Crystal, System, Method, Remark, Quadrupole coupling C_Q of ¹¹⁵In [MHz]
am-InGaZnO4, "In atom (bonded to 4 O; to 5 O without the defect; 2.59 Å from the defect) at an O vacancy (charge 0; the missing O was bonded to 2 In and 2 Ga; nearest metals In at 1.6 Å, Ga at 2.0 Å, Ga at 2.4 Å, In at 2.6 Å and Zn at 2.9 Å)", HSE06 on r2SCAN geometries, "such values missed their lab check, which had only other elements; a learned potential made the glass", 143